First-principles data

Compound; System; Method; Mean length of the stretching bonds [Å]
α-cristobalite SiO2(101) surface with 4.9 single silanol groups per nm²; "band of the O-H stretch of weakly hydrogen-bonded OH bonded to Si (the higher in wavenumber of 2 such; 3 modes per cell) at the reacting site before the step O-H* + RuCpEt(CO)2 → O-Ru(C5H5)(CO)2* + C2H6, in-plane cell area of 1.6 nm²"; PBEsol; 0.979